Calculated properties

Cd₃S₆Te₂Zn₅ in P3m1, no. 156, +0.8% isotropic strain within the (0001) plane | r²SCAN+D3(BJ)-ATM | calculated smallest direct gap: 0.736 eV